Simulation summary

At the rev-vdW-DF2 level, SiH3CH3 adsorbed on Si-terminated TaSi2(10-12) precovered with 17.7 Ta per nm² (1.53 nm² cell) (remark: it may split as it lands; the layer has a lower arrangement that the search missed) shows a closest Si(ads)–Ta(surf) contact of 2.60 angstrom, a closest H(ads)–Ta(surf) contact of 1.89 angstrom, a d(C–H) in the adsorbate of 1.10 angstrom, a d(C–Si) in the adsorbate of 1.88 angstrom and a r_max(Si–H), adsorbate-internal bonds of 1.75 angstrom. At the binary-encounter-Bethe (BEB) theory on G0W0 levels//ωB97X-D3(BJ) level, gaseous SnH3(OiPr) (name: trihydrido(isopropoxo)tin) (remark: not checked against measurements) shows a ⟨σ_ion v⟩ for Maxwellian electrons at kT_e = 2 eV of 3.1e-16 m³/s, a ⟨σ_ion v⟩ for Maxwellian electrons at kT_e = 3 eV of 2.8e-15 m³/s, a ⟨σ_ion v⟩ for Maxwellian electrons at kT_e = 5 eV of 2e-14 m³/s and a ⟨σ_ion v⟩ for Maxwellian electrons at kT_e = 10 eV of 1.1e-13 m³/s.